DFT results

[DFT (PBE)] rhombohedral AsPPbZn in #160, constrained to the ZnSnPAs lattice: average nearest-neighbor distance ⟨dNN⟩ = 2.470 Å, mean distance d_avg of the 4 nearest atoms from the Pb site = 2.663 Å
[hybrid DFT (HSE06)] rhombohedral Hg2Mg3S4Se in #160: calculated direct band gap = 1.117 eV
[DFT (PBEsol)] tetragonal Ba3HfO9Sn2 in #123, at 3 gigapascals: calculated direct band gap = 1.970 eV
[DFT (PBE)] Hf2SnSiO8 in Immm: orientationally averaged effective hole mass (harmonic average) = 2.060 m_e, energy relative to the ordered Cmm2 structure = -5.551 meV per atom
[DFT (PBEsol)] hexagonal Al3Ru2 in #194: average volume per atom = 15 Å3/atom
[CHGNet 0.3.0+D3(BJ) (machine-learned potential)] NaKMnF4 in I4mm (remark: without LO-TO splitting): maximum zone-center phonon frequency (no LO-TO splitting) = 414 1/cm
[DFT (PBEsol)] tetragonal Au3IrTi4 in #123: average volume per atom = 16 Å3/atom
[PBE+U] rhombohedral AsNaO4V in #148: largest local magnetic moment (spin contribution) = 2.620 Bohr magnetons